Ru3RhAl4 [P4/mmm], Cd substituting for Al (next to 4 Rh and 4 Ru), 1 in 16
functional: GGA-PBEsol
substitution energy: 2.80 eV